{"compound": "Bi2Sb2S3Te3", "space_group": "Cm, No. 8", "system": "two-dimensional (2D) nanosheet, 2L", "method": "DFT (LDA)", "electron affinity (EA) [eV]": 4.9}
{"compound": "B20 NiSi", "space_group": "P213, No. 198", "system": "(001)-oriented surface, 4.5 Å thin film", "experiment": "NiSi (Pnma): work function 4.82 eV", "method": "DFT (PBE)", "workfunction [eV]": 4.7}